Calculated properties

WC gives a (001)-oriented surface of diamond cubic Si (Fd3̄m, #227) (film thickness: 13.7 Å, termination: H) (remark: doubtful: it includes the strain energy of another functional's geometry) an excess energy per unit surface area vs. the bulk and free H₂ molecules of 0.479 J/m2. DFT-LDA predicts that a (112̄0)-oriented surface of ordered Si₀.₅Ge₀.₂₅Sn₀.₂₅ (R3m, #160) (film thickness: 4.1 Å, termination: H) (remark: doubtful: it includes the strain energy of another functional's geometry) has an excess energy per unit surface area vs. the bulk and free H₂ molecules of 0.089 J/m2. MACE-MPA-0 (machine-learned potential) predicts that the (100) surface of SiGe (Iba2) (6.8 Å film, hydrogen-capped) has an excess energy per unit surface area vs. the bulk and free H₂ molecules of 0.103 J/m2. MACE-MPA-0 (machine-learned potential) gives a (0001)-oriented surface of ordered Sn₀.₅Ge₀.₅ (R3̄m, #166) (film thickness: 21.2 Å, termination: H) an excess energy per unit surface area vs. the bulk and free H₂ molecules of 0.306 J/m2.